DFT results

Task: estimate the r²SCAN+rVV10 result for monoclinic AlAsSe4 (space group #15).
Answer: density of states effective mass for electrons 0.76 m_e, electron effective density of states (Nc) at 300 K 1.7e+19 cm^-3, gap to the next-higher conduction band 0.90 eV, effective hole mass 2.5 m_e, valence-band density-of-states effective mass 3.9 m_e and N_V (300 K) 1.9e+20 cm^-3

Task: estimate the r²SCAN+rVV10 result for K4BiH (space group Cmcm).
Answer: density of states effective mass for electrons 0.70 m_e, electron effective density of states (Nc) at 300 K 1.5e+19 cm^-3, gap to the next-higher conduction band 0.16 eV, effective hole mass 1.5 m_e, valence-band density-of-states effective mass 2.9 m_e and N_V (300 K) 1.2e+20 cm^-3